Computed values

crystal  space group  case  theory  remark  result
amorphous InGaZnO4 (cooled at 270 K/ps)  -  O atom (bonded to 3 In and 1 Zn; 3.61 Å from the defect) at interstitial H (charge +1; as a hydroxyl; nearest metals Zn at 2.5 Å, Ga at 2.6 Å, In at 2.6 Å, Zn at 2.9 Å and In at 3.1 Å)  r²SCAN  not checked against measurements; a learned potential made the glass; without the cell's charged background, about 0.2 eV higher per unit of positive charge; with the core hole its sign may differ  O 1s binding energy shift without final-state effects, relative to the O average in the defect-free film 0.10 eV; change in the atom's initial-state O 1s binding energy on introducing the defect 0.08 eV
the reaction CO2* → CO* + O* on Co/Si-terminated CoSi2(110)  -  -  rev-vdW-DF2  this method missed its lab check  forward activation barrier from the adsorbed reactant 0.39 eV; energy of the activated complex relative to the reactant in the gas phase -0.29 eV
the gas-phase dissociative electron attachment e⁻ + WO2Cl2 → WO2Cl + Cl⁻  -  -  PBE0-D3(BJ)//ωB97X-D3(BJ)  not checked against measurements  thermodynamic threshold energy at 0 K 1.10 eV
antiferrodistortive STO  -  Mg replacing Ti, charge -1, spin 1/2, about C1 symmetry, nucleus: O with 1 Ti at 1.95 Å, 1 Mg at 2.10 Å and 2 Sr at 2.57 to 2.61 Å, with the most spin  HSE06  this charge is never the stable one; some of the distortion may be the host's own  ¹⁷O A-tensor eigenvalue of smallest magnitude 40.2 MHz; intermediate-magnitude principal value of the ¹⁷O hyperfine tensor 41.3 MHz; ¹⁷O principal hyperfine coupling constant (largest in magnitude) -203 MHz; core contribution to the ¹⁷O Fermi contact term 70.4 MHz
bare anatase TiO2(101)  -  etch step CH2F2(g) → CH2F (on 1 O and 1 Ti) + F (on 1 Ti) (CH2F2 breaking its C-F bond), 1.16 nm² cell  r2SCAN+rVV10  -  HOMO level of the slab before the etch step (E_vac = 0) -7.85 eV; slab conduction band minimum (CBM) including surface states, relative to vacuum, before reaction -4.97 eV; change in outward dipole moment per cell from the initial surface to the transition state 0.14 e Å
ordered In0.125Al0.875N  Cm, no. 8  Er replacing Al, ordered-alloy cell, site 2a, N coordination number 4, mean interatomic distance to these N atoms 1.91 Å  DD-RSH-CAM  -  photoluminescence linewidth at 300 K for recombination of a conduction-band electron with the defect in charge state +1 0.53 eV
wurtzite ZnO with 8.33% Sr on the cation sublattice  -  stress-free, Zn44Sr4O48 SQS supercell, one configuration, monodomain  GGA-PBEsol  not checked against measurements  e33 1.29 C/m²; e31 -0.61 C/m²; e15 -0.47 C/m²; piezoelectric modulus e31,f of a laterally clamped film -1.32 C/m²
CH3NH2 adsorbed on Mo(321)  -  -  detailed balance with unit sticking on rev-vdW-DF2  this method missed its lab check on binding energies  log10 k_des (s⁻¹) at 200 °C 2.5; log10 k_des (s⁻¹) at 300 °C 4.9; log10 k_des (s⁻¹) at 400 °C 6.5
In-Ga-O in the amorphous phase (In:Ga at. ratio 1:1)  -  O atom (bonded to 2 In and 1 Ga; 2.89 Å from the defect) at interstitial H (charge -1; as H on metal; nearest metals In at 1.7 Å, In at 2.0 Å, Ga at 3.2 Å, Ga at 3.5 Å and In at 3.5 Å)  HSE06 on r2SCAN geometries  such values missed their lab check; a learned potential made the glass; usually not the lowest form at this charge; includes a lasting rearrangement of the glass  ¹⁷O NMR quadrupolar coupling parameter C_Q 3.34 MHz
bare noncrystalline HfO2  -  reaction BuSH → SBu* + H* (by S-H scission; BuSH = butanethiol), in-plane cell area 1.19 nm²  optB88-vdW//r2SCAN+rVV10  not checked against measurements; one patch of a glass that a learned potential made  ΔE_rxn (separated reactants → adsorbed products, surface annealed) -2.11 eV
H-transfer step from adsorbed CCHCHCHC to the Rh(211) surface, CCHCHCHC* → CCHCHCC* + H*  -  -  harmonic transition-state theory on r2SCAN+rVV10//rev-vdW-DF2  the same calculation in rev-vdW-DF2 missed its lab check on barriers; the slab's lower magnetic state isn't used  log10 k_f(200 °C) in s⁻¹ 4.3; log10 k_f(300 °C) in s⁻¹ 5.9; log10 k_f(400 °C) in s⁻¹ 7.0; common logarithm of the rate constant of the back reaction in s⁻¹ per site, at 300 °C and unit coverages 6.9
pristine TiN (100) facet  -  F atom (bonded to Ti of the surface; one of 2 alike) of reacted F2 (split into 2 × F (on Ti)), θ = 0.86 nm⁻²  PBEsol ΔSCF on r2SCAN+rVV10 geometries  not checked against measurements; other products may be lower  F 1s XPS chemical shift referenced to F bonded to F in gas-phase F2, with the work function of the surface without adsorbate added -10.10 eV
cubic boron arsenide  F-43m, no. 216  C replacing As, [defect] = 1×10²⁰ cm⁻³, q = -1, ignoring scattering from mobile carriers  HSE06 (partly with r2SCAN force constants) + T-matrix and Boltzmann transport  the same calculation in r2SCAN missed its lab check on dopants that give free carriers; from a small supercell, whose images affect the defect strongly  drop in κ_lat at T = 300 K 86 %; additional thermal resistivity at 300 K 3.7 m K/kW
gas-phase dissociative electron attachment e⁻ + Rh(chd) → Rh⁻ + chd  -  chd: 1,3-cyclohexadiene  B2GP-PLYP-D3(BJ)//ωB97X-D3(BJ)  not checked against measurements; an atom's spin-orbit lowering may be too small  thermodynamic threshold energy at 0 K 1.18 eV
Si(100)-(2×1) slab with one OH at the same end of every dimer in a row and one H at the opposite end  -  surface Si atom (bonded to 3 Si, and to O of the adsorbate; 1.5 Å below the adsorbate-free surface's top heavy atom) beside reacted acetone (turned into C3H7O (with H from the slab, on Si)), θ = 0.85 nm⁻²  r2SCAN on r2SCAN+rVV10 geometries  other products may be lower  Q_Bader of Si (ground state) 0.96 e; final-state partial charge on Si from Bader analysis, including the charge of the core hole -0.23 e
F-terminated bixbyite In2O3(111) (10.1 F nm⁻²)  -  surface F atom (bonded to 2 In; 0.5 Å below the surface's top heavy atom; one of 9 alike)  r2SCAN on r2SCAN+rVV10 geometries  one of several forms of this termination  Q_Bader of F (ground state) -0.74 e; final-state partial charge on F from Bader analysis, including the charge of the core hole -0.01 e; full span of initial-state F 1s XPS shifts within the set of like atoms (highest − lowest) 0.99 eV